- Cs4Ag2SbP [Amm2]: r2SCAN+rVV10 shear modulus 6.4 GPa, Young's modulus 17.4 GPa, Poisson ratio 0.35, density 4.99 g/cm³, hydrostatic bulk modulus 18.8 GPa, universal anisotropy index 4.4
- MnCuRbCl5 [C2/c]: r2SCAN+U+rVV10 other spins edge below the valence band top 0.82 eV, other spins edge above the conduction band bottom 3.53 eV
- Na2SiN2 [Ibam]: r²SCAN electron mass (along c) 0.34 m_e, electron mass (along a) 0.40 m_e, electron mass (along b) 0.47 m_e
- ZnFe2Cr [Cmm2]: r²SCAN colour CIELAB (L*) 81, colour CIELAB (a*) 0.00, colour CIELAB (b*) 3, colour CIELAB (C*) 3
- CaLi2SiO4 [I-42m]: r²SCAN elastic constant (C11) 234 GPa, elastic constant (C12) 50.0 GPa, elastic constant (C13) 74.8 GPa, elastic constant (C33) 108 GPa, elastic constant (C44) 71.9 GPa, elastic constant (C66) 56.1 GPa
- TcAgNa2F8 [Cmmm]: r²SCAN electron density of states mass 6.3 m_e, effective density of conduction states at 300 K 4e+20 per cm³, distance to the next conduction band of its spin 1.81 eV, hole mass 35 m_e, hole density of states mass 18 m_e, effective density of valence states at 300 K 2e+21 per cm³
- Nb3Se5 [P1]: r²SCAN states at the Fermi level 0.070 per eV per atom
- filled skutterudite Os4PrSb12: r²SCAN elastic constant (C11) 224 GPa, elastic constant (C12) 53.1 GPa, elastic constant (C44) 48.5 GPa
- Ti2Zr6Hf [P6/mmm]: r²SCAN reflectance (450 nm) 59 %, reflectance (550 nm) 57 %, reflectance (633 nm) 56 %, reflectance (650 nm) 55 %
- AuTm [Cmcm]: r²SCAN states at the Fermi level per eV per atom of its element (Tm 5d) 0.89, states at the Fermi level per eV per atom of its element (Au 5d) 0.042
- Sn3IrRh4Sr2 [P-4m2]: r²SCAN (remark: metallic, and in good metals electrons carry most of the heat) bulk over shear modulus 3.08, longitudinal sound speed 4.22 km/s, transverse sound speed 2.01 km/s, mean sound speed 2.26 km/s, Debye temperature 243 K, minimum lattice thermal conductivity 0.60 W/(m K)
- Y4NiRu2 [R-3m]: r²SCAN volume 22.0 Å³/atom
- Ga2CoTi2 [I4_1/amd]: r²SCAN interband ε2 (3 eV) 19, interband ε2 (5 eV) 8.9
- Fe13Co2 [C2/m]: r²SCAN magnetic moment 2.53 μB/atom
- NiCr3(PO4)4 [Pm]: r2SCAN+U shear modulus 65.1 GPa, Young's modulus 155 GPa, Poisson ratio 0.19, density 3.82 g/cm³, hydrostatic bulk modulus 84.2 GPa, universal anisotropy index 0.12
- Dy2Se3 [Pnma]: r2SCAN shifted to the HSE06 gap (remark: 4f levels left out) calculated onset above band gap 0.69 eV, onset of direct absorption at 10 per μm 2.32 eV, direct absorption at 589 nm 5.8 per μm, efficiency of an ideal solar cell 0.5 μm thick by direct absorption 15.6 %